DFT results

- a-In-Zn-O (cation ratio In:Zn = 1:2), In atom (bonded to 6 O; 2.53 Å from the defect) at interstitial H (charge -1; as a hydroxyl; nearest metals In at 2.5 Å, In at 2.6 Å, In at 2.8 Å, In at 2.9 Å and In at 3.3 Å): HSE06 on r²SCAN geometries (remark: such values missed their lab check, which had only other elements; a learned potential made the glass; metals trap two of the electrons, and in HSE06 such forms are almost never as stable as charge +1; includes a lasting rearrangement of the glass) quadrupole coupling C_Q of ¹¹⁵In 239 MHz